Computed values

## IrPTe in Pbca
the RPA on two polymorphs (on r²SCAN's orbitals) results
energy above the other polymorph in the random phase approximation: 43 meV atom⁻¹